First-principles data

Formula  Symmetry  Functional  Result
La2S3Y2  C2/m  r2SCAN+rVV10  interband ε2 (0.5 eV) 49; interband ε2 (0.75 eV) 40; interband ε2 (1 eV) 26; interband ε2 (1.25 eV) 23; interband ε2 (1.5 eV) 16; interband ε2 (2 eV) 7.2
AgBrF2Hg  P21/m  r2SCAN+rVV10  electron mass (at 12° from a) 0.30 m_e; electron mass (at 12° from the normal to the ab plane) 0.33 m_e; electron mass (along b) 0.41 m_e